First-principles data

Ag substituting for In (11-fold site) in CaPtIn5 in P4/mmm (1 in 20) was studied in MACE-MPA-0 (machine-learned potential), where its energy of substitution equals 0.22 eV. Within r2SCAN, a substitutional Y impurity at the Sr site in ordered Ba0.5Sr0.25Ca0.25 in P4/mmm (1 out of 8) is found to have an energy of substitution of 0.70 eV. Within optPBE-vdW, Bi substituting for Pb in zero-dimensional perovskite Cs4PbBr6 in R-3c (1 in 4) (remark: doubtful: it includes the strain energy of another functional's geometry) is found to have an energy of substitution of 2.28 eV. Within r²SCAN+SOC, a substitutional P impurity at the Se site (3-fold site) in LaRh6Se8 in R-3 (1 out of 16) (remark: doubtful: it includes the strain energy of another functional's geometry) is found to have an energy of substitution of 0.10 eV. Tl substituting for In in InBiTe2 in R3m (1 in 7) was studied in optB86b-vdW (remark: doubtful: it includes the strain energy of another functional's geometry), where its energy of substitution equals -0.23 eV. Ge substituting for In (site 4 of 4) in CdIn4P4S in R3m (1 in 16) was studied in MACE-MPA-0 (machine-learned potential), where its energy of substitution equals 0.92 eV. Within HSE06, Li substituting for Cu (site 3 of 4) in Mg3Cu8Zn in Cm (1 in 24) (remark: doubtful: it includes the strain energy of another functional's geometry) is found to have an energy of substitution of 0.15 eV. Within r2SCAN, a substitutional Ta impurity at the Mo site in ordered W0.5Mo0.5Si in P4mm (1 out of 8) is found to have an energy of substitution of 0.08 eV. Zn substituting for Cu in K5CuSb2 in R-3m (1 in 4) was studied in SevenNet-0 (machine-learned potential), where its energy of substitution equals -0.37 eV. A substitutional Y impurity at the Pd site in L12 PdCu3 (1 out of 8) was studied in MACE-MPA-0 (machine-learned potential), where its energy of substitution equals 0.62 eV. A substitutional Zr impurity at the Hf site in ScHfRuCo in P4mm (1 out of 8) was studied in SevenNet-0 (machine-learned potential), where its energy of substitution equals 0.27 eV. Si substituting for C in V4Au2CN in P-3m1 (1 in 4) was studied in r²SCAN-L (remark: doubtful: it includes the strain energy of another functional's geometry), where its energy of substitution equals 3.86 eV. Within PBEsol, a substitutional Ge impurity at the Sn site (site 3 of 3) in ScMn6Sn6 in P6/mmm (1 out of 18) is found to have an energy of substitution of 0.02 eV. Within PBEsol, a substitutional N impurity at the O site in MgLa2YO in P4/mmm (1 out of 6) is found to have an energy of substitution of 2.70 eV. A substitutional S impurity at the Se site (site 2 of 4) in 6R-TaSe2 (1 out of 16) was studied in r²SCAN-L (remark: doubtful: it includes the strain energy of another functional's geometry), where its energy of substitution equals -0.56 eV. A substitutional Si impurity at the Se site (next to 2 Cu and 2 Ge) in orthorhombic Cu2GeSe3 in Imm2 (1 out of 15) was studied in PET-OMAD-S (machine-learned potential), where its energy of substitution equals 1.03 eV.